Computed values

Cd2OTe in I-42d, (110) surface, 4.1 Å film / DFT (LDA) (remark: doubtful: it includes the strain energy of another functional's geometry) / surface energy 0.35 J/m²
orthorhombic Nb14WRh in Cmmm, #65, neutral niobium vacancy defect (site 2 of 6), cell size N_atoms = 32 / BEEF-vdW / density of states within about 0.4 eV of the Fermi level 1.089 states/eV per atom